Si(100)-(2×1), with one H on each dimer atom, etch step (*Si)SiF3 + HCl(g) → *SiH + SiClF3(g) (HCl breaking the last Si-Si back bond; once the site has reacted with 2 HF), 1.18 nm² cell; transition-state theory on ωB97M-V//r2SCAN+rVV10 (remark: r2SCAN+rVV10 missed its lab check on barriers; a lower path may exist; other bonds change too); log10(rate/s⁻¹) per free site, from the gas at 1 Torr and 25 °C -28.6; log10(rate/s⁻¹) per free site, from the gas at 1 Torr and 250 °C -15.2; log10(rate/s⁻¹) per free site, from the gas at 1 Torr and 600 °C -8.0; log10 of the unimolecular rate constant in s⁻¹ at 25 °C, adsorbed state to transition state -22.3; log10 of the unimolecular rate constant in s⁻¹ at 250 °C, adsorbed state to transition state -7.9
α-quartz SiO2(0001) with 9.7 geminal silanols per nm², etch step (*O)2SiF2 + FNO(g) → (*O)SiF3 + *ONO (FNO breaking the Si-O back bond), 1.44 nm² cell; transition-state theory on rev-vdW-DF2//r2SCAN+rVV10 (remark: r2SCAN+rVV10 missed its lab check on barriers; a lower path may exist); log10(r/s⁻¹) for barrier crossing per vacant site from the gas at 1 Torr and 25 °C -11.6; log10(r/s⁻¹) for barrier crossing per vacant site from the gas at 1 Torr and 250 °C -6.5; log10(r/s⁻¹) for barrier crossing per vacant site from the gas at 1 Torr and 600 °C -3.6; common logarithm of the rate coefficient in s⁻¹ for crossing the barrier from the adsorbed state at 25 °C -6.6; common logarithm of the rate coefficient in s⁻¹ for crossing the barrier from the adsorbed state at 250 °C 0.9; common logarithm of the rate coefficient in s⁻¹ for crossing the barrier from the adsorbed state at 600 °C 4.8